DFT results

4H-SiC [P6_3mc], Ni atom occupying a Si lattice site (Ni_Si), 4H polytype, charge -2, spin 1, on the hexagonal site of Si, about C3v symmetry, nucleus: C with 3 Si at 1.82 to 1.83 Å and 1 Ni at 2.02 Å, 2.02 Å from the atom with the most spin, mean of 3 alike
functional: HSE06
smallest-magnitude principal component of the carbon-13 HFC tensor: 5.22 MHz
principal ¹³C hyperfine coupling constant of intermediate magnitude: 6.53 MHz
A(¹³C) principal value (largest in magnitude): 17.8 MHz
core-polarization contribution to the ¹³C isotropic hyperfine coupling constant: -3.55 MHz